Calculated properties

* Janus MoSSe (S-Mo-Se from bottom to top) on monolayer WSe$_2$ with AbA CaC stacking, anion positions in capital letters, lowest plane first, strained to remove the lattice mismatch: HSE06-D3(BJ) on r2SCAN+rVV10 geometries (remark: not checked against measurements; sensitive to the layer spacing, which this method didn't relax) relative stacking energy (AbA BcB set to zero) 11.81 meV per unit cell